At the r2SCAN level, RuAsP (#31) shows a crystal density of 7.30 g/cm3, an energy relative to competing phases of 6 meV/atom and a cohesion energy of 4.75 eV per atom. Measurements on RuAsP (loellingite, Pnnm) find a density of 7.41 g/cm³ (298 K). At the r2SCAN level, PbTi<sub>2</sub>SnW<sub>2</sub>O<sub>12</sub> (#5) shows a crystal density of 7.35 g/cm3 and a cohesion energy of 6.09 eV per atom. At the r2SCAN level, ordered Cd<sub>0.5</sub>Zn<sub>0.5</sub>O (#26) shows a crystal density of 6.37 g/cm3, an energy relative to competing phases of 48 meV/atom and a cohesion energy of 3.45 eV per atom. At the r2SCAN+U level, WSiO<sub>5</sub> (#9) shows a crystal density of 5.26 g/cm3 and an energy relative to competing phases of 34 meV/atom.